Simulation summary

A substitutional Si impurity at the As site (SiAs) (site 2 of 2) in As2 Ga3 N1 [No. 156] (substitution level 1/8) was studied in rSCAN, where its DOS near E_F (about ±0.4 eV) equals 0.121 states/eV per atom.
Within r²SCAN+SOC, a neutral Se antisite on the Sn site (SeSn) (next to 4 S, 1 Se and 1 Te) in ordered SnSSe₀.₂₅Te₀.₇₅ [No. 8] (supercell of 24 atoms) is found to have a DOS near E_F (about ±0.4 eV) of 0.174 states/eV per atom.